First-principles data

calcium dihydride [Fm-3m] was studied in TPSS, where its calculated band gap equals 0.52 eV.